PbBi2TiO6 (space group R3) (+1% biaxial strain parallel to (0001)) was studied in LDA+U, where its hole effective mass (harmonic mean over directions) equals 0.830 m₀, its strain energy E_s equals 1.871 meV/atom and its average in-plane normal stress (+ tensile, − compressive) equals 2.112 GPa.